First-principles data

r2SCAN meta-GGA predicts that RuAl in Pm-3m (in tension along [110], other stresses relaxed) (remark: run without spin, though a magnetic state lies lower at the highest stress; past the first instability in r2SCAN) has a minimum phonon frequency over q-points commensurate with a small supercell at a tensile strain of 17.5% (excluding acoustic modes at Γ, imaginary given as negative) of -1.48 THz, a minimum phonon frequency over q-points commensurate with a small supercell at a tensile strain of 20% (excluding acoustic modes at Γ, imaginary given as negative) of -2.68 THz and a minimum phonon frequency over q-points commensurate with a small supercell at a tensile strain of 22.5% (excluding acoustic modes at Γ, imaginary given as negative) of -3.45 THz.